DFT results

compound  space group  system  method  remark  substitution energy E_sub [eV]
Ir  -  substitutional iron atom (Fe_{Ir}), 1 out of 27  GGA-PBEsol  -  -0.3
ordered HfSe0.5Te1.5  P3m1, #156  bismuth-on-tellurium substitution (Bi_{Te}) (site 3 of 3), 1 out of 12  r2SCAN+rVV10  -  1.9
Pt3CuAl8 intermetallic  Cmmm, #65  gallium-on-aluminum substitution (Ga_{Al}) (next to 4 Pt), 1 out of 16  optB88-vdW  doubtful: it includes the strain energy of another functional's geometry  0.6
cubic Laves phase ScAl2  -  hafnium-on-scandium substitution (Hf_{Sc}), 1 out of 8  r²SCAN  -  0.1
HfAu2 intermetallic  I4/mmm, #139  aluminum-on-hafnium substitution (Al_{Hf}), 1 out of 9  GGA-PBEsol  -  0.7
Ge3SSeTe  Cm, #8  phosphorus-on-selenium substitution (P_{Se}), 1 out of 4  DFT-LDA  doubtful: it includes the strain energy of another functional's geometry  0.7
ordered In0.25Ga0.75S  P3m1, #156  lead-on-indium substitution (Pb_{In}), 1 out of 4  PBE+D3(BJ)  -  1.7
ordered SrHf0.5Zr0.5O3  I4/m, #87  potassium-on-strontium substitution (K_{Sr}), 1 out of 8  GGA-PBE  -  4.2